DFT results

compound & space group & case & theory & remark & result & measured \\
\hline
orthorhombic Ni2PPd(010) surface & #63 & 8.3 Å film & hybrid DFT (HSE06) & - & density of states within about 0.2 eV of the Fermi energy 0.331 states/eV per atom & - \\
orthorhombic ordered BaSe0.8Te0.2 & #71 & - & hybrid DFT (HSE06) & - & theoretical minimum direct band gap 2.668 eV & - \\
tetragonal Ag7Cu3(110) surface & #99 & 6.0 Å film & r2SCAN+SOC & - & work function 4.40 eV & - \\
Zn6S5Te & C2 & neutral S vacancy (site 3 of 3), 36-atom cell & optPBE-vdW & - & theoretical widest DOS gap near the Fermi level E_F 1.922 eV; theoretical E_gap (HOMO-LUMO) 1.922 eV & - \\
tetragonal MoTi5Zn4 & #123 & V_Ti× center (site 3 of 3), 40-atom cell, from the pure elements & DFT (r2SCAN) & - & E_form 3.39 eV & - \\
orthorhombic AlGa3N6Sc2 & #65 & - & r2SCAN+rVV10 & - & reciprocal of the direction-averaged inverse hole effective mass 0.407 m_0 & - \\
tetragonal Ga2HfZr2(100) surface & #127 & 10.8 Å film & v2-sregTM & - & work function 3.83 eV & - \\
ZrO2 & Pca21 & In substituting for Zr, 1 in 8 & WC & doubtful: it includes the strain energy of another functional's geometry & energy of substitution 8.01 eV & - \\
rhombohedral C4Ta2WZr(11-20) surface & #160 & 4.7 Å film & HSE03 & - & theoretical electronic band gap 0.00 eV & - \\
D019 Fe3Ga & - & - & WC & - & density of states within about 0.4 eV of the Fermi energy 0.816 states/eV per atom; spin polarisation near the Fermi level -15.70 %; largest local magnetic moment (spin contribution) 2.258 μB & Fe3Ga (Fm-3m): ordered moment 2.18 μB (for Fe, 298 K, site D) \\
stannite-type Cu2SiTe4Zn & - & Na_Cu center, 1 in 10 & vdW-DF & doubtful: it includes the strain energy of another functional's geometry & energy of substitution -1.33 eV & - \\
MgHfNiZn & F-43m & (110) surface, 6.7 Å film & HISS+SOC & - & density of states within about 0.2 eV of the Fermi energy 0.485 states/eV per atom & - \\